First-principles data

Vacancy-assisted aluminum migration in titanium monosilicide (space group Pnma) (Si-site substitution plus Si vacancy, b < c < a cell convention) was studied in PBEsol on r2SCAN geometries (remark: the same calculation in r2SCAN missed its lab check), where its diffusion activation energy at constant vacancy concentration equals 2.92 eV.
Within optB86b-vdW on r2SCAN geometries, vacancy-assisted lithium migration in OsAl (space group Pm-3m) (Al-site substitutional–vacancy pair, vacancy also on the Al site) (remark: the same calculation in r2SCAN missed its lab check; a lower, disordered structure isn't counted; a lower path may be missing) is found to have a diffusion activation energy at constant vacancy concentration of 2.90 eV.
Vacancy-assisted cobalt migration in niobium trialuminide (space group I4/mmm) (Al-site substitutional–vacancy pair, vacancy also on the Al site) was studied in r2SCAN meta-GGA (remark: this method missed its lab check), where its diffusion activation energy at constant vacancy concentration equals 1.40 eV.
Within RPBE on r2SCAN geometries, Li migration by the vacancy mechanism in Ta2C (space group P-3m1) (on Ta's site, paired with a vacancy of Ta) (remark: the same calculation in r2SCAN missed its lab check) is found to have a diffusion activation energy at constant vacancy concentration of 2.52 eV.
Vacancy-assisted silver migration in columbium carbide (space group Fm-3m) (C-site substitutional–vacancy pair, vacancy also on the C site) was studied in RPBE on r2SCAN geometries (remark: the same calculation in r2SCAN missed its lab check; the ideal crystal is unstable in this method), where its diffusion activation energy at constant vacancy concentration equals 2.89 eV.
Y migration by the vacancy mechanism in IrAl (space group Pm-3m) (on Ir's site, paired with a vacancy of Ir) was studied in r2SCAN meta-GGA (remark: this method missed its lab check; the ideal crystal is unstable in this method; may not be converged with the cell's size; an upper bound), where its diffusion activation energy at constant vacancy concentration equals 3.87 eV.